BiMgO6Sb (P42nm, no. 102) by r²SCAN => density 6.96 g/cm³, energy above competing phases 13 meV/atom, cohesive energy 4.29 eV/atom
ordered In0.75Ga0.25P (P-4m2, no. 115) by r²SCAN+rVV10 => net magnetic moment 0.00 μB per atom